Calculations on S substituting for Se in Bi3SbSeTe5 [R3m] (1 in 4) with r2SCAN+rVV10 (remark: doubtful: it includes the strain energy of another functional's geometry) yield a substitution energy of 0.0 eV. With MACE-MPA-0 (machine-learned potential), we obtain for a neutral Sn vacancy (site 1 of 3) in TiSn3NbS10 [P3m1] (45-atom cell, from the pure elements) (remark: doubtful: it includes the strain energy of another functional's geometry) a formation energy of 5.5 eV. With DFT (LDA), we obtain for InNa₅O₄(010) surface [Pmmn] (film thickness 7.6 Å) (remark: doubtful: it includes the strain energy of another functional's geometry) a surface energy of 0.8 J/m2. With DFT-HSE06, we obtain for a (100)-oriented surface of LaPt₂B₂C (lanthanum platinum borocarbide) [I4/mmm] (film thickness 3.8 Å) a theoretical band gap of 0.0 eV. Measurements on bulk LaPt2B2C (LuNi2B2C type, I4/mmm) find a band gap of 0 eV (a metal, no gap). Calculations on a nanosheet of NbSe₂Br₂ [C2/m] (number of layers: 2) with HSE06+D3 yield a theoretical smallest direct gap of 2.053 eV. With vdW-DF-cx, we obtain for K10PdPtAg2O4 [I4/mmm] (remark: doubtful: it includes the strain energy of another functional's geometry) a formation energy of -0.8 eV/atom. With DFT-PBEsol, we obtain for CoRh(110) surface [P4mm] (film thickness 3.7 Å) a density of states within about 0.2 eV of the Fermi level of 1.815 states/eV per atom, a spin polarisation near the Fermi level of -20.04 % and a largest spin moment on one atom of 1.915 μB. Calculations on Ni₆PdCo₃(010) surface [P2₁/m] (film thickness 3.5 Å) with DFT-r2SCAN yield a density of states within about 0.2 eV of the Fermi level of 1.063 states/eV per atom, a spin polarisation near the Fermi level of -79.30 % and a largest spin moment on one atom of 2.134 μB. With r2SCAN+D4, we obtain for a (10-11)-oriented surface of Li₆UO₆ (hexalithium uranate) [R-3m] (film thickness 15.5 Å) a theoretical smallest direct gap of 2.374 eV. With DFT-HSE06, we obtain for Ti₂NiO₅(001) surface [Cmcm] (film thickness 14.8 Å) a net magnetic moment of 0.2 μB/atom. With HLE17, we obtain for the (001) surface of RbK2H2F [I4/mmm] (8.4 Å film) an electron affinity of 0.9 eV. With DFT-HSE06, we obtain for chalcopyrite copper aluminum diselenide [I-42d] a theoretical widest gap near the Fermi level of 2.322 eV and a theoretical gap between filled and empty levels of 2.322 eV. As measured, it has a band gap of 2.67 eV (chalcopyrite). Calculations on an In substitutional on Zr (In_Zr) (6-fold site) in AlZr₃C₂ MAX phase (1 in every 18 substituted) with DFT-r2SCAN yield a substitution energy of 5.4 eV. Calculations on AlRuVTa [F-43m] with v2-sregTM yield a net magnetic moment of 0.7 μB/atom. Calculations on a neutral Au vacancy (V_Au) in SnInAu [P6₃mc] (periodic cell with 24 atoms) with DFT-PBEsol yield a density of states within about 0.4 eV of the Fermi level of 0.412 states/eV per atom. With DFT (LDA), we obtain for InAuNi₂(100) surface [I-4m2] (film thickness 7.6 Å) a density of states within about 0.2 eV of the Fermi level of 0.876 states/eV per atom. With DFT-r2SCAN, we obtain for Ba2SrCaTe4 [P2/m] a hole mass (harmonic mean over directions) of 0.419 m_e and an energy of mixing from BaSrTe2 and BaCaTe2 in the R-3m structure of 5.000 meV/atom. With PET-OMat-S (machine-learned potential), we obtain for NiCo₂Mn [P4/mmm] a volume of 11 Å³/atom. With DFT-PBEsol, we obtain for Co₂BaSi₂ [I4/mmm] (remark: without LO-TO splitting) a highest zone-center phonon frequency of 407 cm-1. With rev-vdW-DF2, we obtain for Pt substituting for V in VCo3 [Pm-3m] (1 in 8) (remark: doubtful: it includes the strain energy of another functional's geometry) a substitution energy of 2.0 eV. With DFT-HSE06, we obtain for Bi₄Ca₄Sr₃BaS₂ [Amm2] a mean distance from Ba to its nearest neighbour of 3.177 Å. With HSEsol, we obtain for TaSi₇C₈ [Cm] a density of states within about 0.4 eV of the Fermi level of 0.107 states/eV per atom. With DFT-PBEsol, we obtain for Y₅N(11-20) surface [R-3m] (film thickness 3.5 Å) a density of states within about 0.2 eV of the Fermi level of 1.741 states/eV per atom. Calculations on a Hg substitutional on Ga (Hg_Ga) in GaAg₃Ca₃ [P-1] (1 in every 4 substituted) with DFT-HSE06 yield a substitution energy of 0.0 eV.